DFT results

| compound | system | method | remark | energy of reaction for the conversion [eV] |
|---|---|---|---|---|
| bare hexagonal La2O3(0001) | reaction La* + SiF4(g) → [1 Si in La's place, with 1 F adsorbed]* + LaF3(g) at a top La atom (originally bonded to 6 O), 1.20 nm² cell | RPBE//r2SCAN+rVV10 | not checked against measurements | 0.01 |